First-principles data

| crystal | symmetry | case | method | remark | result |
|---|---|---|---|---|---|
| LiInSe2 | Pna21 | (010) surface, 12.6 Å film | DFT-r2SCAN | - | average nearest-neighbor distance ⟨dNN⟩ 2.533 Å; slab thickness between the outermost nuclei 11.10 Å; shortest interatomic distance 2.443 Å |
| Bi₂Sb₂SeTe₅ | Pm | 2D slab, 1L | PBE+D3(BJ) | - | average nearest-neighbor distance ⟨dNN⟩ 2.960 Å; thickness d from the bottommost to the topmost atom 7.572 Å; cell parameter a 4.260 Å; unit-cell parameter b 7.372 Å |
| ScInN₂(100) surface | C2/m | 6.8 Å thick film | DFT (LDA) | - | average nearest-neighbor distance ⟨dNN⟩ 2.202 Å; slab thickness between the outermost nuclei 4.548 Å; shortest interatomic distance 2.108 Å |
| HfZrN₂(112̄0) surface | P6̄m2 | 4.8 Å thick film | DFT-PBE | - | average nearest-neighbor distance ⟨dNN⟩ 2.114 Å; slab thickness between the outermost nuclei 3.060 Å; shortest interatomic distance 2.055 Å |
| GeC₅(112̄0) surface | P3m1 | 4.1 Å thick film | DFT-r2SCAN | - | average nearest-neighbor distance ⟨dNN⟩ 1.526 Å; slab thickness between the outermost nuclei 3.269 Å; shortest interatomic distance 1.390 Å |
| CeIr₂Si₂(100) surface | I4/mmm | 6.1 Å thick film | DFT-PBEsol | - | average nearest-neighbor distance ⟨dNN⟩ 2.503 Å; slab thickness between the outermost nuclei 4.314 Å; shortest interatomic distance 2.328 Å |
| ε-FeSi | P213 | (001) surface, 8.8 Å film | DFT-PBEsol | doubtful | average nearest-neighbor distance ⟨dNN⟩ 2.284 Å; slab thickness between the outermost nuclei 7.371 Å; shortest interatomic distance 2.261 Å |
| Ni3In | Pm-3m | (111) surface, 8.6 Å film | DFT-PBE | - | average nearest-neighbor distance ⟨dNN⟩ 2.548 Å; slab thickness between the outermost nuclei 7.011 Å; shortest interatomic distance 2.513 Å |